DFT results

When ScAlCO (P-3m1) is calculated with HSE06 hybrid DFT, the complexity factor of the electrons in HSE06 is 6.6, the electron mass in HSE06, in the lightest direction is 0.41 mₑ, the electron mass in HSE06, in the heaviest direction is 2.27 mₑ, the least vertical distance from the electrons' band to the next, near its edge, in HSE06 is 0.15 eV, the assured complexity factor of the electrons in HSE06 is 6.6 and the assured density-of-states mass of the electrons in HSE06 is 2.00 mₑ.